Calculated properties

According to r2SCAN, the Mg2MoN4W (10-1) surface (Pm) has a surface energy of 1.21 J/m².

According to r²SCAN+rVV10, the N4SiSnZn2 (100) surface (Pc) has a surface energy of 2.11 J/m².

At the r2SCAN level, the pyrite IrO2 (111) surface shows a surface energy of 1.83 J/m².

According to r2SCAN, the BCo (010) surface (Cmcm) has a surface energy of 2.60 J/m².

According to r2SCAN, the AlCu2GaTe4 (100) surface (I-4) has a surface energy of 0.70 J/m².

At the r2SCAN level, the BiC2InZr3 (0001) surface (P3m1) shows a surface energy of 0.22 J/m².

According to r2SCAN, the Al5Ga3O12 (2-1-13) surface (R3) has a surface energy of 1.94 J/m².

At the r2SCAN level, the HgN3Zr4 (01-18) surface (R-3m) shows a surface energy of 1.44 J/m².

According to r²SCAN+rVV10, the Fe2Ru8Si3Sn2Ti5 (01-12) surface (R-3m) has a surface energy of 2.95 J/m².

At the r²SCAN+rVV10 level, the H2K2N (201) surface (C2) shows a surface energy of 0.24 J/m².

At the r2SCAN level, the NbRe4Ta3 (114) surface (I4/mmm) shows a surface energy of 3.38 J/m².

According to r2SCAN, the CoFe6Mn (111) surface (P4/mmm) has a surface energy of 2.53 J/m².

According to r²SCAN+rVV10, the SiZr2 (103) surface (I4/mcm) has a surface energy of 2.47 J/m².

According to r2SCAN, the K3O5V (010) surface (Cm) has a surface energy of 0.40 J/m².

At the r²SCAN+rVV10 level, the (111) surface of LiGaO2 (Pnma) shows a surface energy of 1.62 J/m².

According to r2SCAN, the Ca3Hf4LaO12 (010) surface (Pm) has a surface energy of 1.17 J/m².

At the r2SCAN level, the BeCu7Sc4 (11-22) surface (P-3m1) shows a surface energy of 1.61 J/m².

At the r2SCAN level, the Ba25O32Ra7 (100) surface (Pm-3m) shows a surface energy of 0.39 J/m².

According to r2SCAN, the B2N4NdY (001) surface (P1) has a surface energy of 1.47 J/m².

At the r²SCAN+rVV10 level, the AlAs2Ca2Li3Se2 (001) surface (P2/m) shows a surface energy of 0.44 J/m².

According to r2SCAN, the (001) surface of VMo2Si6 (Immm) has a surface energy of 2.40 J/m².

At the r2SCAN level, the (011) surface of Ag2TeO3 (P21/c) shows a surface energy of 0.31 J/m².

At the r2SCAN level, the (0001) surface of Zr15MoO6N18 (R3) shows a surface energy of 1.18 J/m².

At the r2SCAN level, the Ni7PdSi8 (110) surface (P-1) (treated as non-magnetic) shows a surface energy of 1.85 J/m².